DFT results

Within r2SCAN, the (110) surface of IrAlGe (F-43m) is found to have a surface energy σ of 1.30 J/m².

Within r2SCAN, Y2NiSb2 (P-4m2) is found to have a G-modulus of 47 GPa and a Young's modulus of elasticity of 118 GPa.

Within r2SCAN, the (001) facet of LiIn7Ge7O24(SO4) (P1) (remark: may be polar) is found to have a surface energy σ of 0.98 J/m².

Within r2SCAN, the (110) surface of MoIn26SnP26 (F-43m) is found to have a surface energy σ of 0.57 J/m².

Mg6Zn7InTe7Se7(10-14) (R3) was studied in r2SCAN (remark: may be polar), where its surface energy σ equals 0.51 J/m².

Within r2SCAN, TiTaMo (Cm) is found to have an atomic volume of 16.7 Å3/atom.

lead sulfide (PbS) (Cmcm) was studied in optB86b-vdW, where its calculated band gap equals 1.07 eV. Measurements on PbS (phase not stated) find a band gap of 0.41 eV (direct, bulk).

Zr8Ge8Sb2AsTe5 (Cmm2) was studied in r2SCAN, where its net magnetization equals 0.00 μB per atom.